First-principles data

La(CN2)Cl in P21/m; r2SCAN meta-GGA; shear modulus G 39 GPa; Young's modulus E 100 GPa